Crystal  Space group  Case  Functional  Remark  Result
MgSnF6  Fm-3m  -  DFT-PBEsol  -  formation energy -2.9 eV per atom
Sc2Sn2O7  C2/m, No. 12  -  LAK  doubtful  hole mass (harmonic mean over directions) 2.477 m_e
TiCo6Ge6  P6/mmm, No. 191  -  mBEEF  -  theoretical band gap 0.0 eV
Hf5ZrSe3  R3, No. 146  lattice parameters set to Hf5ZrS3 values  DFT (r2SCAN)  -  mean distance to the nearest neighbour 2.642 Å; mean distance from the Se site to its 6 nearest neighbours 2.646 Å
Hf6CSb  R-3, No. 148  -  MACE-MPA-0 (machine-learned potential)  -  volume 20 Å³ per atom
Ge2Te3  P-31m, No. 162  +1.5% axial strain in the [0001] direction  r2SCAN+rVV10  -  theoretical band gap 0.0 eV
Cu2CrSe4  I-42m, No. 121  +2% axial strain in the [001] direction  r2SCAN+rVV10  -  mean transverse strain -0.246 %
FeRhPtNi  Pmmm, No. 47  -  DFT-PBEsol  -  lattice constant a 3.598 Å; lattice constant b 3.746 Å; lattice constant c 3.822 Å; density 13.30 g/cm³; mean distance to the nearest neighbour 2.597 Å